First-principles data

formula; symmetry; theory; remark; energy relative to the P63/mmc structure [meV/atom]
MgCN2; Pnma, #62; DFT (LDA); doubtful: it includes the strain energy of another functional's geometry; 25.86